PET-OMat-S (machine-learned potential) run on CaMg3H4N4 in P2 (remark: doubtful: the cell and its end members may not have kept one structure) finished: energy of mixing from MgHN and CaHN in the Ama2 structure = 40.75 meV/atom